First-principles data

H$_{\mathrm{i}}^{0}$ in monoclinic Ta$_5$TiC$_5$Si [Cm, no. 8] (36 atoms per supercell) was studied in r²SCAN+SOC, where its density of states within about 0.4 eV of the Fermi level equals 0.311 states/eV per atom.
Within DFT-HSE06, Os$_{\mathrm{Fe}}$ (site 1 of 4) in monoclinic Sc$_3$Fe$_8$Ga [Cm, no. 8] (sublattice concentration 1/24) (remark: doubtful: it includes the strain energy of another functional's geometry) is found to have a substitution energy of -0.3 eV.
A neutral Ir-on-Ta antisite (14-fold site) in Ta8Ir [I4/mmm] (27-atom cell) was studied in DFT-PBEsol, where its density of states within about 0.4 eV of the Fermi level equals 0.827 states/eV per atom.
Within DFT-r2SCAN, a tetragonal Mn$_2$FeB$_2$(1 0 1) slab [P4/mbm, no. 127] (7.7 Å thick film) (remark: doubtful) is found to have a work function of 4.2 eV.
The (001) surface of K2HgSnSe4 [I-42m] (10.4 Å film) was studied in vdW-DF-cx (remark: doubtful: it includes the strain energy of another functional's geometry), where its surface energy equals 0.7 J/m².
Within DFT-HSE06, a tetragonal Cs$_2$SnBr$_4$I$_2$(1 0 0) slab [I4/mmm, no. 139] (11.9 Å thick film) is found to have a mean distance to the nearest neighbour of 2.952 Å, a distance between the film's outermost nuclei of 11.78 Å and a shortest distance between two atoms of 2.607 Å.
Within SevenNet-0 (machine-learned potential), tetragonal Ta$_3$Nb$_4$Mn [P4/mmm, no. 123] is found to have a volume of 17 Å³ per atom.
As$_{\mathrm{Si}}$ (site 1 of 2) in orthorhombic SrCaAuSi$_3$ [Fmmm, no. 69] (sublattice concentration 1/12) was studied in SG4 (remark: doubtful: it includes the strain energy of another functional's geometry), where its substitution energy equals 0.0 eV.